1. (111) La₆CSb₂ surface (Fm-3m), 17.3 Å thin film: r²SCAN E_vac − EF 2.77 eV
2. BaIr4Ge6 (I-42m), (001) surface, 13.4 Å film: r²SCAN E_vac − EF 3.85 eV
3. (101) CoCr₂B₂ surface (P4/mbm), 9.1 Å thin film: r²SCAN E_vac − EF 4.12 eV
4. La3AuZn2, (110) film, about 8 Å thick, with Hg for the outermost Au: HSE E_vac − EF 3.29 eV